Calculated properties

Task: estimate the r2SCAN result for SbSe2 in C2/m, monoclinic.
Answer: bulk modulus K 22 GPa